First-principles data

compound; symmetry; system; functional; remark; surface energy [J/m^2]; expt.
orthorhombic TiSi (100) surface; #65; 14.5 Å thick film; SevenNet-l3i5 (machine-learned potential); -; 1.40; -
MnP-type NiSi (001) surface; #62; 11.1 Å thick film; PBEsol; -; 2.18; -
tetragonal TiLiO2 (110) surface; #123; 4.2 Å thick film; MACE-MPA-0 (machine-learned potential); -; 0.53; -
tetragonal SnNi2Sc2 (100) surface; #127; 10.7 Å thick film; r2SCAN; doubtful: it includes the strain energy of another functional's geometry; 1.51; -
L10 PdZn; P4/mmm; (101) surface, 13.3 Å film; PET-MAD-S 1.6 (machine-learned potential); -; 1.25; -
orthorhombic Ag2Mg (001) surface; #71; 8.8 Å thick film; EAM (force field); -; 1.12; -
trigonal Bi2SnPb (11-20) surface; #156; 5.1 Å thick film; PBE; -; 0.28; -
WC-type NbN; P-6m2; (11-20) surface, 14.8 Å film; LDA (VWN); doubtful: it includes the strain energy of another functional's geometry; 3.33; -
monoclinic Zn2CdSSe2 (010) surface; #8; 8.1 Å thick film; PBEsol; doubtful: it includes the strain energy of another functional's geometry; 0.37; -
Zn2SeS; P3m1; (11-20) surface, 7.8 Å film; PBE; doubtful: it includes the strain energy of another functional's geometry; 0.37; -
orthorhombic ZnMgO2 (010) surface; #65; 11.8 Å thick film; PET-OMat-S (machine-learned potential); -; 2.93; -
hexagonal K3P (0001) surface; #194; 20.3 Å thick film; PET-OMat-S (machine-learned potential); -; 0.19; -
B11 CuTi (001) surface; -; 17.5 Å thick film; MACE-MPA-0 (machine-learned potential); -; 2.15; -
AuNiSn; I4/mmm; (001) surface, 18.8 Å film; LDA; doubtful: it includes the strain energy of another functional's geometry; 1.01; -
orthorhombic NbTaO5 (100) surface; #31; 9.6 Å thick film; PBE; -; 0.70; -
monoclinic CuCo (100) surface; #12; 16.2 Å thick film; LDA; doubtful: it includes the strain energy of another functional's geometry; 2.25; -
rhombohedral Cu3AgPt (11-20) surface; #160; 4.1 Å thick film; AM05; doubtful: it includes the strain energy of another functional's geometry; 2.03; -
orthorhombic ZrHfCN (100) surface; #31; 6.4 Å thick film; r2SCAN+D3(BJ); doubtful: it includes the strain energy of another functional's geometry; 3.16; -
rhombohedral Al2O3 (11-20) surface; #148; 9.6 Å thick film; PBEsol; -; 1.87; Al2O3 (phase not stated): mean surface energy = 0.905 J/m² (polycrystal)
rhombohedral B2NP (11-20) surface; #160; 4.3 Å thick film; PET-OMat-S (machine-learned potential); -; 0.87; -
monoclinic Nb2S5 (100) surface; #5; 19.5 Å thick film; PBE; -; 0.12; -
ScInN2; I41/amd; (001) surface, 6.8 Å film; PBEsol; -; 1.11; -
monoclinic TiGe2O6 (001) surface; #5; 11.6 Å thick film; PET-OMAD-S (machine-learned potential); -; 0.70; -
cubic LaH2 (110) surface; -; 7.9 Å thick film; PBEsol; -; 0.95; -
tetragonal TiHfSr2O6 (100) surface; #87; 8.4 Å thick film; PBE; doubtful: it includes the strain energy of another functional's geometry; 1.11; -
brezinaite (Cr3S4); -; (001) slab, 10.8 Å thick film; PBE; -; 1.22; -
hexagonal LaSrGe4 (11-20) surface; #191; 4.4 Å thick film; PET-OMat-S (machine-learned potential); -; 0.57; -
Al3N2As; Imm2; (100) surface, 6.6 Å film; MACE-MPA-0 (machine-learned potential); -; 1.04; -
tetragonal AlTi (100) surface; #129; 9.8 Å thick film; PBEsol; -; 1.81; -
FeB4; Pnnm; (010) surface, 7.9 Å film; PET-OMat-S (machine-learned potential); -; 3.81; -
rhombohedral Si2CGe (11-20) surface; #160; 6.7 Å thick film; PBEsol; -; 0.74; -
trigonal PtSTe (11-20) surface; #156; 7.7 Å thick film; PET-OMat-S (machine-learned potential); -; 0.82; -